DFT results

Q: What does PBEsol+DMFT give for monoclinic NbVB₈ (C2/m)?
A: The maximum long-time d-shell magnetic moment in the paramagnetic phase is 0.227 μB, the maximum instantaneous local moment of a d shell is 1.771 μB and the ratio of the quasiparticle effective mass to the band mass is 1.156.

Task: estimate the PBEsol+DMFT result for MnV3Se8 (P-3m1).
Answer: maximum long-time d-shell magnetic moment in the paramagnetic phase 3.042 μB and maximum instantaneous local moment of a d shell 3.298 μB

Q: What does PBEsol+DMFT give for cubic RuAl₂ (Fm-3m)?
A: The maximum long-time d-shell magnetic moment in the paramagnetic phase is 0.049 μB, the maximum instantaneous local moment of a d shell is 1.342 μB and the ratio of the quasiparticle effective mass to the band mass is 1.086.

Q: What does PBEsol+DMFT give for orthorhombic Ta₂Ni (Fmmm)?
A: The maximum long-time d-shell magnetic moment in the paramagnetic phase is 0.064 μB, the maximum instantaneous local moment of a d shell is 1.044 μB and the ratio of the quasiparticle effective mass to the band mass is 1.093.

Q: What does PBEsol+DMFT give for tetragonal WNi₄ (I4/mmm) (on the lattice of WRh4)?
A: The maximum long-time d-shell magnetic moment in the paramagnetic phase is 0.518 μB, the maximum instantaneous local moment of a d shell is 1.064 μB and the ratio of the quasiparticle effective mass to the band mass is 2.481.

Task: estimate the PBEsol+DMFT result for tetragonal ZrTiSb (P4/nmm).
Answer: maximum long-time d-shell magnetic moment in the paramagnetic phase 0.298 μB, maximum instantaneous local moment of a d shell 1.685 μB and ratio of the quasiparticle effective mass to the band mass 1.249

Q: What does PBEsol+DMFT give for rhombohedral VSe₂ (R-3m)?
A: The maximum long-time d-shell magnetic moment in the paramagnetic phase is 0.653 μB, the maximum instantaneous local moment of a d shell is 1.944 μB and the ratio of the quasiparticle effective mass to the band mass is 1.655.

Q: What does PBEsol+DMFT give for trigonal Mo₆Sn₂O (P-3m1)?
A: The maximum long-time d-shell magnetic moment in the paramagnetic phase is 0.116 μB, the maximum instantaneous local moment of a d shell is 1.757 μB and the ratio of the quasiparticle effective mass to the band mass is 1.166.

Q: What does PBEsol+DMFT give for monoclinic VWGe₄ (C2/m)?
A: The maximum long-time d-shell magnetic moment in the paramagnetic phase is 0.261 μB, the maximum instantaneous local moment of a d shell is 1.874 μB and the ratio of the quasiparticle effective mass to the band mass is 1.181.

Task: estimate the PBEsol+DMFT result for tetragonal YMnFeGe₂ (I-4m2).
Answer: maximum long-time d-shell magnetic moment in the paramagnetic phase 2.961 μB and maximum instantaneous local moment of a d shell 3.256 μB

Task: estimate the PBEsol+DMFT result for orthorhombic Ba₂CoIr₃As₄ (C222).
Answer: maximum long-time d-shell magnetic moment in the paramagnetic phase 0.459 μB, maximum instantaneous local moment of a d shell 1.441 μB and ratio of the quasiparticle effective mass to the band mass 1.294

Task: estimate the PBEsol+DMFT result for MnAlH6 (R-3).
Answer: maximum long-time d-shell magnetic moment in the paramagnetic phase 2.470 μB and maximum instantaneous local moment of a d shell 2.770 μB